{"compound": "Ta₆W₅Nb", "space_group": "Immm", "system": "-1.5% biaxial strain parallel to (001), zero out-of-plane strain", "method": "HISS", "density of states within about 0.4 eV of the Fermi level [states/eV per atom]": 0.687, "energy relative to the unstrained cell [meV/atom]": 12.84, "mean in-plane stress, positive in tension [GPa]": -8.694}
{"compound": "Fe₂Mn", "space_group": "C2/m", "system": "+3% axial strain in the [010] direction", "method": "PBEsol", "density of states within about 0.4 eV of the Fermi level [states/eV per atom]": 1.183, "largest spin moment on one atom [μB]": 1.428, "energy relative to the unstrained cell [meV/atom]": 7.351, "uniaxial stress, positive in tension [GPa]": 7.671}